Within r2SCAN, an O atom (bonded to 1 Ga and 3 Zn; 3.61 Å from the defect) at interstitial H (charge +1; as a hydroxyl; nearest metals Zn at 2.4 Å, Zn at 2.5 Å, Zn at 2.6 Å, Zn at 2.8 Å and Zn at 2.8 Å) in amorphous Ga-Zn oxide (Ga:Zn = 1:5) (remark: such values missed their lab check; a learned potential made the glass) is found to have a quadrupole coupling C_Q of ¹⁷O of -1.93 MHz and a field-gradient asymmetry η of 0.32. An O atom (bonded to 2 In and 2 Zn; 2.75 Å from the defect) at an O vacancy (charge +2; the missing O was bonded to 2 In, 1 Ga and 1 Zn; nearest metals Ga at 1.6 Å, Zn at 1.9 Å, In at 2.5 Å, In at 2.7 Å and In at 3.3 Å) in amorphous indium gallium zinc oxide with an atomic ratio of In:Ga:Zn = 2:1:2 was studied in LAK on r2SCAN geometries (remark: such values missed their lab check; a learned potential made the glass; includes a lasting rearrangement of the glass), where its quadrupole coupling C_Q of ¹⁷O equals -2.45 MHz.